Computed values

According to r²SCAN, BaMg3Sn2 (C2/m, no. 12) (remark: without LO-TO splitting) has a highest-frequency Γ mode without LO–TO splitting of 287 cm-1.